First-principles data

Formula	Symmetry	System	Method	Average volume per atom [Å³ per atom]
MgCoPd2B	P4/mmm	-	DFT (PBEsol)	13
Cr<sub>4</sub>Cu<sub>2</sub>CN	No. 25	-0.75% uniaxial strain along [001]	DFT (PBEsol)	10